compound, space group, theory, enthalpy of formation [eV atom⁻¹], measured
triclinic strontium acetylide (SrC2), "P-1, No. 2", r2SCAN, -0.08, SrC2 (I4/mmm): formation enthalpy -18 kcal/mol (298 K)
hexagonal lanthanum magnesium arsenide (LaMg3As3), "P6_3mc, No. 186", r²SCAN+rVV10, -1.06, -